When ordered MgScMo0.5W0.5O4 (C2/m, No. 12) is calculated with LC-ωPBE (remark: not the ground state), the mean atomic volume is 11.8 Å3/atom. We ran OFR2 on PdSiGe (Pmn21, No. 31) and found that its mean atomic volume is 16.5 Å3/atom.